Simulation summary

At the PBE level, Ti2InC in P63/mmc, no. 194 (+1.5% (11-20) biaxial strain) shows a mean density of states in a window of roughly ±0.2 eV centred on E_F of 0.314 states/eV per atom.

At the r²SCAN level, LiPt6Mg in P4/mmm, no. 123 (constrained to the LiPt6Zn lattice) shows a mean density of states in a window of roughly ±0.2 eV centred on E_F of 0.699 states/eV per atom.